* SrIr2GaSi (P4/nmm): r2SCAN abs(C_Q) for Ga 7.48 MHz, frequency of the uppermost Ga NQR line 3.74 MHz, electric field gradient V_zz at Si -1.98 ×10²¹ V/m², Si-site field-gradient asymmetry parameter 0.00
* C10H10Cl4CuN2S (P-1): r²SCAN+rVV10 abs(C_Q) for S 35.7 MHz, frequency of the uppermost S NQR line 20.1 MHz
* Y2NS (R3m): r2SCAN abs(C_Q) for S 3.38 MHz, frequency of the uppermost S NQR line 1.69 MHz
* Sr2LaCu4O8 (Cmmm): r2SCAN abs(C_Q) for La 77.5 MHz, frequency of the uppermost La NQR line 16.6 MHz
* Na2BiCrF8 (Cmmm): r²SCAN+U abs(C_Q) for Bi 395 MHz, frequency of the uppermost Bi NQR line 61.0 MHz, electric field gradient V_zz at Cr -6.04 ×10²¹ V/m², Cr-site field-gradient asymmetry parameter 0.31, abs(C_Q) for Cr 21.9 MHz, frequency of the uppermost Cr NQR line 11.1 MHz
* VRh3Al2 (P4/mmm): r2SCAN abs(C_Q) for Al 0.967 MHz, frequency of the uppermost Al NQR line 0.290 MHz
* NbMoO4 (Cmmm): r²SCAN+U abs(C_Q) for Mo 2.44 MHz, frequency of the uppermost Mo NQR line 0.733 MHz
* TaVFe2 (P4/mmm): r2SCAN abs(C_Q) for V 0.257 MHz, frequency of the uppermost V NQR line 0.055 MHz, electric field gradient V_zz at Fe -0.55 ×10²¹ V/m², Fe-site field-gradient asymmetry parameter 0.00